Computed values

r2SCAN meta-GGA gives the tungsten-vacancy pair (W$_\text{Hf}$–V$_\text{Hf}$) in baddeleyite-type HfO$_2$ (charge -2, atom: O with 1 W at 1.77 Å and 1 Hf at 2.13 Å, 1.8 Å from the defect) an O Bader charge q (ground state) of -1.01 e and a change in O Bader charge relative to the perfect crystal of 0.28 e.